Compound	Symmetry	System	Method	Remark	Result
tantalum vanadium nitride Ta4V2N3	C2/m	pair: Ta V	PET-OMATPES, in a cluster expansion on structures that the potential relaxed and DFT didn't	-	disordering temperature by a learned potential's cluster expansion 390 K; temperature of full disorder by a learned potential's cluster expansion 397 K; share of antisites at 1000 K by a learned potential's cluster expansion 66.7 %; ordering energy by a learned potential's cluster expansion 16 meV per atom
RbBe2(BO3)F2	R-3c	-	r2SCAN meta-GGA	-	net magnetic moment 0.00 μB per atom
Li4CaZnFe4O10	Cm	-	r2SCAN meta-GGA	-	density 3.69 g/cm³; cohesive energy 4.82 eV/atom
YZrTaO6	Pc	no spin	r2SCAN meta-GGA	-	computed band gap 4.20 eV
copper bromide CuBr	Fddd	-	rev-vdW-DF2	-	net magnetic moment 0.00 μB per atom
CoTeS8	P1	-	DFT (PBE)	-	density 2.64 g/cm³; cohesive energy 3.25 eV/atom
BaLaTl2 intermetallic	Fm-3m	-	r²SCAN+rVV10	-	shear modulus 16.1 GPa; Young's modulus 42.7 GPa
Ra2AcTaO6	C2/m	-	HSE06 hybrid DFT	-	computed least direct gap 5.12 eV
TaV4Mn5 intermetallic	I4/mmm	-	r2SCAN meta-GGA	-	volume 13.5 Å³ per atom
gallium niobium oxide GaNbO4	P21212	-	r2SCAN meta-GGA	-	net magnetic moment 0.00 μB per atom
Ti2CN	I41/amd	no spin	r2SCAN meta-GGA	-	density 5.16 g/cm³; cohesive energy 6.95 eV/atom; states at Fermi level 0.31 per eV per atom
Ba4OCl6	P63mc	-	r²SCAN+rVV10	-	net magnetic moment 0.00 μB per atom
lanthanum ruthenium cadmium hydride LaRuCdH6	F-43m	-	r2SCAN meta-GGA	the magnetic order is undecided	largest atomic moment 0.12 μB; magnetisation 0.08 T; size of the spin polarisation at Fermi level 26 %; lead of parallel spins over the best other order 1 meV per magnetic atom
Li5Mn2CoP2H6	C2/m	-	r2SCAN meta-GGA	-	volume 10.6 Å³ per atom
Sr2CoO4	Ama2	element: Co	PBEsol+U+V (U and V by linear response)	-	band gap by PBEsol+U+V 2.55 eV
barium iridium silicide Ba2IrSi5	Amm2	-	DFT (PBE)	-	volume 21.7 Å³ per atom
WMnBe	Cmcm	-	r2SCAN meta-GGA	-	computed band gap 0.00 eV
kesterite-type Cu2ZnGeS4	-	-	r2SCAN meta-GGA	-	volume 18.6 Å³ per atom
ordered NiTe0.25Se0.75	Pmm2	-	r2SCAN meta-GGA	-	density 7.35 g/cm³; cohesive energy 3.83 eV/atom; states at Fermi level 0.154 per eV per atom
Li4PdN2	Immm	-	r2SCAN meta-GGA	-	shear modulus 28 GPa; Young's modulus 71 GPa
lithium aluminum vanadium fluoride LiAlVF6	P-31c	-	r²SCAN+U	-	net magnetic moment 0.00 μB per atom
Tl5Tm2Bi3Te10	R-3m	-	r²SCAN+rVV10	-	shear modulus 21 GPa; Young's modulus 52 GPa
Hf5Ir11Pd2Pt2 intermetallic	P4/mmm	-	r2SCAN meta-GGA	-	net magnetic moment 0.00 μB per atom
cesium manganese fluoride Cs2Mn3F12	Cm	-	r²SCAN+U	-	volume 19.1 Å³ per atom